Computed values

CaAl2O(BO3)2 in R-3c, Eu on Ca's site; r2SCAN with HSE06 band edges; unpaired-spin count for q = +1: 6; unpaired-spin count for q = 0: 7
AlRhO$_{3}$ in P6$_{3}$/mmc, (10-10) face, AlO$_{2}$ termination above Rh$_{2}$O$_{2}$; DFT (r2SCAN); surface energy per unit area: 1.98 J/m²